Calculated properties

Sc2GeSiO7 in Cm | GGA-PBE | average nearest-neighbor distance around Sc (CN = 6): 2.143 Å
ScGa2AlN4 in Cm | GGA-PBE | average nearest-neighbor distance around Sc (CN = 6): 2.206 Å | average nearest-neighbor distance around Ga (CN = 6): 2.148 Å
Y2Sc3InN6 in Cm | GGA-PBE | average nearest-neighbor distance around Sc (CN = 6): 2.303 Å | average nearest-neighbor distance around Y (CN = 6): 2.380 Å
ScTaO4 in C2/m | r²SCAN | average nearest-neighbor distance around Sc (CN = 6): 2.121 Å
Y9Sc2InN12 in C2/m | GGA-PBE | average nearest-neighbor distance around Sc (CN = 6): 2.340 Å | average nearest-neighbor distance around In (CN = 6): 2.434 Å
YSc2AlN4 in P2/m | GGA-PBE | average nearest-neighbor distance around Sc (CN = 6): 2.270 Å | average nearest-neighbor distance around Al (CN = 6): 2.232 Å
Y2LaScSi4O14 in C2 | LDA | average nearest-neighbor distance around Sc (CN = 6): 2.136 Å | average nearest-neighbor distance around La (CN = 6): 2.350 Å
Y2ScGaAlN5 in Cm | GGA-PBEsol | average nearest-neighbor distance around Sc (CN = 6): 2.287 Å | average nearest-neighbor distance around Ga (CN = 6): 2.293 Å
Sc2TaNbO8 in P2 | GGA-PBE | average nearest-neighbor distance around Sc (CN = 6): 2.133 Å
In2Ga4ScAlO12 in P1 | GGA-PBE | average nearest-neighbor distance around Sc (CN = 6): 2.136 Å
Sc5InY2N8 in Pm | r²SCAN | average nearest-neighbor distance around Sc (CN = 6): 2.286 Å | average nearest-neighbor distance around In (CN = 6): 2.351 Å
La4ScIn3O12 in P-1 | GGA-PBEsol | average nearest-neighbor distance around Sc (CN = 6): 2.108 Å
Sc5InN6 in C2/m | GGA-PBE | average nearest-neighbor distance around Sc (CN = 6): 2.265 Å
Sc4AlGaN6 in Cm | GGA-PBEsol | average nearest-neighbor distance around Sc (CN = 6): 2.209 Å | average nearest-neighbor distance around Al (CN = 6): 2.124 Å
ScAl4GaN6 in Cm | GGA-PBEsol | average nearest-neighbor distance around Sc (CN = 6): 2.144 Å | average nearest-neighbor distance around Al (CN = 6): 2.066 Å
YSc3AlGaN6 in C2 | GGA-PBE | average nearest-neighbor distance around Sc (CN = 6): 2.262 Å | average nearest-neighbor distance around Al (CN = 6): 2.175 Å